Computed values

Hf2Zr7(10-10) surface [P-62m], 22.4-Å-thick slab
functional: r2SCAN+SOC
theoretical band gap: 0.0 eV

NpAs2 [P4/nmm], neutral arsenic vacancy (V_As) (8-fold site), 24-site supercell, μ_As at the As-rich limit
functional: DFT-HSE06
remark: doubtful: it includes the strain energy of another functional's geometry
formation energy: 1.2 eV

Pb6CdTe7 [I4/mmm], substitutional indium on the lead site (In_Pb) (site 2 of 3), 1/12 substitution
functional: PET-OMat-S (machine-learned potential)
substitution energy: 0.3 eV

SrCaGa4O8 [Imm2], neutral antisite strontium on the gallium sublattice (Sr_Ga), supercell of 28 atoms
functional: DFT-HSE06
theoretical widest gap near the Fermi level: 2.897 eV
theoretical gap between filled and empty levels: 1.602 eV
net spin moment of the cell: 1 μB
largest spin moment on one atom: 0.763 μB

Co2ZrSi2 [I4/mmm], substitutional cadmium on the zirconium site (Cd_Zr), 1/5 substitution
functional: DFT-r2SCAN
substitution energy: 3.8 eV

BaCu2Si [Pmmn]
functional: DFT-HSE06
density of states within about 0.2 eV of the Fermi level: 0.268 states/eV per atom

Rb2GeAs2 [Ibam]
functional: DFT-HSE06
theoretical widest gap near the Fermi level: 1.547 eV
theoretical gap between filled and empty levels: 1.547 eV

TaAuAg [P4/nmm]
functional: DFT-PBEsol
bulk modulus: 167 GPa

Sr4BiTe3 [Pm-3m]
functional: DFT-HSE06
density of states within about 0.4 eV of the Fermi level: 0.462 states/eV per atom

MgHgZnTe3 [Cm], Cd substituting for Hg, 1 in 6
functional: DFT-r2SCAN
substitution energy: -0.8 eV

GeSiC [P1], neutral H interstitial, 48-atom cell, from the pure elements
functional: r2SCAN+rVV10+SOC
remark: doubtful: it includes the strain energy of another functional's geometry
formation energy: 0.2 eV

MgZrCo2(110) surface [Fm-3m], 8.6-Å-thick slab
functional: HSEsol+SOC
density of states within about 0.2 eV of the Fermi level: 0.385 states/eV per atom

Hf6VZn5 [Cmmm]
functional: DFT-r2SCAN
magnetic moment: 0.2 μB/atom

Hf2ZrS4Se2 [C2], free-standing 2D crystal, 1-layer slab
functional: DFT-r2SCAN
theoretical band gap: 1.3 eV

Co2ZnGe [P4/mmm]
functional: DFT-PBEsol
volume: 11 Å³/atom

BaMgS2, (001) thin film, around 9 Å in thickness, indices relative to the ordered structure's axes, outermost Ba exchanged for Pb
functional: DFT-PBEsol
electron affinity: 3.8 eV

Hf2TiGe2 [P4/mbm]
functional: DFT-PBEsol
elastic Debye temperature: 382.1 K

CrNi7 [P-6m2], substitutional palladium on the nickel site (Pd_Ni) (site 3 of 3), 1/21 substitution
functional: DFT-r2SCAN
density of states within about 0.4 eV of the Fermi level: 1.306 states/eV per atom
spin polarisation near the Fermi level: -31.50 %
net spin moment of the cell: 21.52 μB
largest spin moment on one atom: 2.737 μB

MnNi2(001) surface [I4_1/amd], 5.4-Å-thick slab
functional: HSEsol
density of states within about 0.2 eV of the Fermi level: 0.263 states/eV per atom
largest spin moment on one atom: 4.116 μB

ScFe2SnO6 [R3], substitutional indium on the tin site (In_Sn), 1/4 substitution
functional: DFT-HSE06
remark: doubtful: the cells may be in different spin or electronic states, so their differences needn't come from the stated change
net spin moment of the cell: 3 μB

Ti2Pt2Cu2InAl [P-4m2], substitutional hafnium on the titanium site (Hf_Ti) (14-fold site), 1/8 substitution
functional: DFT (LDA)
density of states within about 0.4 eV of the Fermi level: 0.437 states/eV per atom

In3Ga2P3Sb2(010) surface [Cm], 6.3-Å-thick slab
functional: DFT-r2SCAN
ionization potential: 5.2 eV

YZr3Al8 [P3m1], substitutional vanadium on the zirconium site (next to 12 Al, 3 Y and 1 Zr), 1/9 substitution
functional: DFT-PBEsol
lattice constant a: 5.281 Å
lattice constant c: 8.822 Å
mean distance from the doped site to its 16 nearest neighbours: 3.159 Å
change in volume per atom: -0.923 %

CoSn2 [I4/mcm], substitutional chromium on the cobalt site (Cr_Co), 1/8 substitution
functional: DFT-r2SCAN
remark: doubtful: the cells may be in different spin or electronic states, so their differences needn't come from the stated change
substitution energy: 0.0 eV

ThAsS(100) surface [P4/nmm], 4.0-Å-thick slab
functional: r2SCAN+SOC
remark: doubtful: it includes the strain energy of another functional's geometry
surface energy: 0.9 J/m2

Ta4Ir [I4/m], substitutional cobalt on the iridium site (Co_Ir), 1/5 substitution
functional: OFR2
remark: doubtful: it includes the strain energy of another functional's geometry
substitution energy: 1.5 eV

WPd2Ag(110) surface [P4/mmm], 3.9-Å-thick slab
functional: EAM (force field)
surface energy: 1.7 J/m2

Ca2Y4AlGaO2 [I4/mmm]
functional: DFT (LDA)
formation energy: -1.7 eV/atom

WCo [P6_3/mmc]
functional: DFT-r2SCAN
volume: 13 Å³/atom

MgCo4Sn6 [I-42m]
functional: DFT-r2SCAN
lattice constant a: 6.582 Å
lattice constant c: 9.344 Å
density: 7.976 g/cm³
mean distance to the nearest neighbour: 2.550 Å
shortest distance between two atoms: 2.488 Å

Bi3SeS3 [P2_1/m], substitutional antimony on the selenium site (Sb_Se), 1/4 substitution
functional: DFT (LDA)
remark: doubtful
substitution energy: 0.5 eV

MnBiO4, (110) thin film, around 8 Å in thickness, indices relative to the ordered structure's axes, outermost O exchanged for Se
functional: DFT (LDA)
theoretical band gap: 0.0 eV